DFT results

We ran TASK on an O vacancy with added 2 H near the interface of amorphous Al2O3 on amorphous InGaZnO4 (0.6 Å into the amorphous Al2O3 from interface 1) (remark: one site in one model; the passivant doesn't stay bonded at the defect; the same calculation in HSE06 missed its lab check) and found that its (+4/+2) charge transition level above the a-InGaZnO4 VBM is 1.76 eV.
We ran TASK on model 2 of the a-SiO2/a-InGaZnO4 interface with a nearby O vacancy and added H (depth in a-InGaZnO4 = 3.4 Å, relative to interface 2) (remark: one site in one model; the passivant doesn't stay bonded at the defect; includes a wider rearrangement of the stack; its depth differs with its charge; the same calculation in HSE06 missed its lab check) and found that its (+3/+1) charge transition level above the a-InGaZnO4 VBM is 1.28 eV.
When H_i point defect near the interface of a-HfO2 on a-InGaZnO4 (1.8 Å from interface 1 in a-HfO2, bonded to 1 O for q = +1 and to 1 In + 1 Zn for q = -1) is calculated with HSE06 (remark: one site in one model; one charge is only metastable; its depth differs with its charge; this method missed its lab check), the (+1/-1) charge transition level above the a-InGaZnO4 VBM is 3.92 eV, the energy from the +1/-1 transition level up to the amorphous InGaZnO4 CBM is -1.30 eV, the (+1/-1) charge transition level above the a-HfO2 VBM is 3.61 eV and the energy from the +1/-1 transition level up to the amorphous HfO2 CBM is 1.94 eV.